Calculated properties

With DFT (PBEsol), we obtain for Pb₂Sn₂SSeTe₂ [R3̄m] (4 + 4 superlattice) a cell volume per atom of 29 Å³/atom.
Calculations on FePtAuCu [I-4m2] with PBEsol+SOC yield a net magnetization of 0.9 μB/atom.